Calculated properties

InGaSe2, sheet | PBEsol (remark: doubtful) | ionization energy: 6.06 eV
HfSnS$_4$ (P$\bar{3}$m1, No. 164), nitrogen at the sulfur position (N$_{\mathrm{S}}$) (next to 3 Hf), 1 in 16 | PBE+D3(BJ) (remark: doubtful) | net spin moment of the cell: 0.422 μB | largest spin moment on one atom: 0.098 μB